First-principles data

formula & system & functional & electron affinity [eV] \\
\hline
MoWTe$_{4}$ & 2D slab & DFT (LDA) & 3.83 \\
TiS$_{2}$ & 2D slab, in the unit cell of SnS$_{2}$ & DFT-PBEsol & 5.75 \\